Computed values

- GaNiO3 (#194): MACE-MPA-0 (machine-learned potential) bulk modulus B 164 GPa